First-principles data

Y2CuZn (space group P4/mmm) was studied in r2SCAN meta-GGA, where its volume equals 21.7 Å³/atom.